At the r2SCAN meta-GGA level, LiBiMgMoO₆ (space group Pnma) shows a formation energy of -2.16 eV/atom.

At the r2SCAN meta-GGA level, weberite-type Ag₂ZnAlF₇ shows a formation energy of -2.57 eV/atom.

According to r2SCAN+rVV10, KLiDy₂Mo₄O₁₆ (space group C2/c) has a formation energy of -2.68 eV/atom.

In the lab, BaSi2 (Pnma) shows a formation enthalpy of -36.6 kcal/mol (298 K). According to r2SCAN+rVV10, trigonal BaSi₂ has a formation energy of -0.46 eV/atom.

According to r2SCAN meta-GGA, WMo₂Fe₃Ge₃ (space group P3m1) has a formation energy of -0.02 eV/atom.

At the r2SCAN meta-GGA level, Zn₂SnSiP₄ (space group I4̄) shows a formation energy of -0.33 eV/atom.

According to r2SCAN meta-GGA, Na₂ZrO₃ (space group C2/c) has a formation energy of -2.81 eV/atom.

At the r2SCAN meta-GGA level, KFe₂Ni (space group Cmcm) shows a formation energy of 0.68 eV/atom.

According to r2SCAN+rVV10, Ba₄MgZnTe₂O₁₂ (space group R3̄m) has a formation energy of -2.45 eV/atom.

At the r2SCAN meta-GGA level, Hf2CSb2 (space group P-3m1) shows a formation energy of -0.67 eV/atom.

According to r2SCAN meta-GGA, LiHgZn₃InS₆ (space group C2) has a formation energy of -0.89 eV/atom.

According to HSE06 hybrid DFT, Hf2TaO5N (space group P21/c) has a formation energy of -3.07 eV/atom.